Compound, Symmetry, Functional, Result
BaYb2Se4, Pnma, r2SCAN+rVV10, net spin moment 0.00 μ_B/atom
Mg₃Au₄Zn₄, No. 71, r2SCAN, density of states at the Fermi energy including spin-orbit interaction 0.31 per eV per atom
NiPd₂F₈, No. 12, r2SCAN+U, effective mass of electrons along the crystallographic c axis 0.76 mₑ; electron effective mass perpendicular to the bc plane 8.5 mₑ; effective mass of electrons along the crystallographic b axis 41 mₑ
YMg₂Pt, No. 63, r2SCAN, distance between the nearest magnesium and platinum atoms 2.76 Å; distance between the nearest yttrium and platinum atoms 2.94 Å